BaPt2S3 (P41212, no. 92), -1.6% biaxial strain in the (001) plane / DFT (PBE) / strain energy per atom: 3.817 meV per atom / mean biaxial stress (tension positive): -1.479 GPa